Simulation summary

formula & case & theory & remark & reaction enthalpy ΔH at T = 298 K [eV] \\
\hline
reaction Mo(N(CH3)2)4(g) → Mo(s) + 2 HN(CH3)2(g) + 2 CH3NCH2(g) & - & CCSD(T) with measured sublimation enthalpies & - & -0.06 \\
reaction Ru(EtCp)2(g) + 5/2 CH3OH(g) → Ru(s) + 7 C2H4(g) + 5/2 CO(g) & - & CCSD(T) with measured sublimation enthalpies & - & 5.05 \\
reaction Rh(C2H4)2(acac)(g) + 43/2 O3(g) → Rh(s) + 7 CO2(g) + 2 CO(g) + 43/2 O2(g) + 15/2 H2O(g) & acac: acetylacetonate & ωB97M(2) with measured sublimation enthalpies & the same calculation in ωB97M-V missed its lab check & -85.79 \\